Simulation summary

Crystal & Case & Functional & Remark & κ_lat(300 K) at a defect concentration of 1×10¹⁷ cm⁻³ [W/m·K] & 300 K lattice thermal conductivity at a defect density of 1E18 cm-3 [W/m·K] & κL at 300 K with 1 × 10¹⁹ defects/cm³ [W/m·K] & κ_latt(300 K) at a defect concentration of 1×10²⁰ cm⁻³ [W/m·K] \\
\hline
zinc-blende SiC & Au_C defect, charge +3, no free-carrier scattering & PBEsol (partly with r2SCAN force constants) + T-matrix and Boltzmann transport & the same calculation in r2SCAN missed its lab check on dopants that give free carriers; the defect's scattering is probably a little low; from a small supercell, whose images affect the defect strongly & 480 & 462 & 366 & 151 \\